First-principles data

Crystal & Method & Remark & Thermochemical threshold energy at 0 K [eV] \\
\hline
gas-phase dissociative electron attachment e⁻ + GeCl2(NMe2)2 → GeCl2(NMe2)⁻ + NMe2 & PBE0-D3(BJ)//ωB97X-D3(BJ) & not checked against measurements & -0.09 \\
gas-phase dissociative electron attachment e⁻ + GaH2(OSiMe3) → GaH(OSiMe3) + H⁻ & ωB97M-V//ωB97X-D3(BJ) & not checked against measurements & 2.56 \\
electron-induced heterolytic cleavage MoF2Cl → MoF2⁺ + Cl⁻ in the gas phase & PBE0-D3(BJ)//ωB97X-D3(BJ) & not checked against measurements & 9.41 \\
dissociative ionization of gaseous SbO2Br into SbO2 + Br⁺ + 2 e⁻ by electron impact & CCSD(T)//ωB97X-D3(BJ) & not checked against measurements & 13.84 \\
gas-phase dissociative electron attachment e⁻ + VCl3(OEt) → VCl2(OEt) + Cl⁻ & PBE0-D3(BJ)//ωB97X-D3(BJ) & not checked against measurements & -0.40 \\
CFBr + F⁻ channel of DEA to gaseous CF2Br & PBE0-D3(BJ)//ωB97X-D3(BJ) & not checked against measurements & 0.99 \\
the gas-phase ion-pair formation e⁻ + GeCl2(OMe) → GeCl(OMe)⁺ + Cl⁻ + e⁻ & r2SCAN-D4//ωB97X-D3(BJ) & not checked against measurements & 7.93 \\
gas-phase electron-impact dissociative ionization e + AuCl(CO) → AuCl⁺ + CO + 2e & ωB97M-V//ωB97X-D3(BJ) & not checked against measurements & 12.43 \\
gas-phase ion-pair formation e⁻ + InPhCl2 → InPhCl⁺ + Cl⁻ + e⁻ & r2SCAN-D4//ωB97X-D3(BJ) & not checked against measurements & 7.16 \\
the gas-phase dissociative electron attachment e⁻ + Si(NCO)2 → Si(NCO) + NCO⁻ & B2GP-PLYP-D3(BJ)//ωB97X-D3(BJ) & not checked against measurements & 1.23 \\
gas-phase dissociative ionization e⁻ + GaMe2Et → GaMe2⁺ + C2H5 + 2 e⁻ & r2SCAN-D4//ωB97X-D3(BJ) & not checked against measurements & 8.74 \\
dissociative ionization of gaseous GeFI2 into GeFI + I⁺ + 2 e⁻ by electron impact & r2SCAN-D4//ωB97X-D3(BJ) & not checked against measurements & 11.44 \\